- ZrTi2Ni9 (space group R-3m): r2SCAN Fermi-level density of states 0.23 per eV per atom
- TaRh5Ga4 (space group P4/mmm): r2SCAN Ta 5d contribution to N(EF) in states per eV per Ta atom 0.86, Rh 4d contribution to N(EF) in states per eV per Rh atom 0.35, Ga 4s contribution to N(EF) in states per eV per Ga atom 0.041, Ga 4p contribution to N(EF) in states per eV per Ga atom 0.091
- Cs2AgYCl6 (space group Fm-3m): r2SCAN+rVV10 CBM effective mass 1.10 m_0
- SrMn4P2 (space group Cmmm): r2SCAN maximum spin moment within an atomic sphere 3.50 Bohr magnetons